DFT results

Crystal  Space group  Method  Remark  ΔH$_{f}$ [eV per atom]
Nb4Rh  R-3m  hybrid DFT (HSE06)  doubtful: it includes the strain energy of another functional's geometry  -0.22